crystal; space group; system; theory; result
(11-20)-oriented BiIn surface; No. 187; thickness t = 15.4 Å; LDA; density of states within about 0.2 eV of the Fermi energy 0.448 states/eV per atom
(10-10)-oriented Al3PdZr2 surface; No. 194; thickness t = 9.2 Å; HSEsol+SOC; density of states within about 0.2 eV of the Fermi energy 0.715 states/eV per atom
Pd7BiTe2; I4/mmm; (100) surface, 8.7 Å film; MS-PBEl; density of states within about 0.2 eV of the Fermi energy 0.489 states/eV per atom
V4Co5; I4/mmm; (110) surface, 10.7 Å film; r2SCAN; density of states within about 0.2 eV of the Fermi energy 1.147 states/eV per atom
MnFe2PdNi2; P4mm; (110) surface, 5.5 Å film; HSE06; "density of states within about 0.2 eV of the Fermi energy 0.228 states/eV per atom; spin polarization around the Fermi energy -5.24 %; highest spin moment of any atom 4.333 μB"
Ga2MoTi2; No. 127; -; r²SCAN+SOC; density of states within about 0.2 eV of the Fermi energy 0.609 states/eV per atom
rutile VO2; No. 136; -; rMS-RPBEl; "density of states within about 0.2 eV of the Fermi energy 0.441 states/eV per atom; spin polarization around the Fermi energy 100 %; highest spin moment of any atom 1.124 μB"
(100)-oriented NiZr4Ge surface; No. 97; thickness t = 6.5 Å; r2SCAN; density of states within about 0.2 eV of the Fermi energy 0.999 states/eV per atom